Calculated properties

When Sr2Au3Zn4Sn in P-4m2, #115 is calculated with DFT-PBEsol, the DOS within ~0.4 eV of EF is 0.430 states/eV per atom.

When a sheet of Hf2ZrS3Se3 in P31m (3 layers) is calculated with HSE06+D3 (remark: doubtful), the ionization energy is 6.42 eV.

When Y2Pt2Sn in P4/mbm, #127 is calculated with HISS+SOC, the theoretical energy band gap is 0.00 eV.

When Na2AgI2Cl in Immm, #71 is calculated with DFT-PBEsol, the bulk modulus is 23 GPa.

When AgInTe2 in Pmn21 is calculated with DFT (r2SCAN), the DOS within ~0.4 eV of EF is 0.069 states/eV per atom.

When Ti2Pd2In in P4/mbm, #127 is calculated with r2SCAN+SOC, the DOS within ~0.2 eV of EF is 0.718 states/eV per atom.

When PuB2C in R-3m, #166 is calculated with PET-OMat-S (machine-learned potential), the cell volume per atom is 11.1 Å^3/atom.

We ran DFT-PBEsol on a neutral vacant Ga site (Va(Ga)) (site 4 of 4) in Ga4AlAsSb4 in Cm, #8 (30-atom supercell, elemental reference states) and found that its defect formation enthalpy ΔHf is 2.07 eV.